Calculated properties

tetragonal FeLuOY2 in P4/mmm, tetragonal, under 15 GPa | TASK | DOS within ~0.2 eV of EF: 0.842 states/eV per atom | spin polarisation near the Fermi level: -21.86 % | highest spin moment of any atom: 3.235 Bohr magnetons
orthorhombic ordered Sn0.5Ge0.25Si0.25 in Pmm2, orthorhombic, -2.25% [010] uniaxial strain, lateral dimensions fixed | DFT-r2SCAN | calculated bandgap energy: 0.0 eV
hexagonal InSe2V in P-6m2, hexagonal, shear strain of +0.75% between the [0001] and [1-100] directions | MACE-MPA-0 (machine-learned potential) | energy relative to the unstrained structure: 0.032 meV/atom | τ: 0.058 GPa
orthorhombic Cu2S2SnTe2Zn in Fmm2, orthorhombic, under 8 GPa | DFT-HSE06 | volume per atom: 22 Å³/atom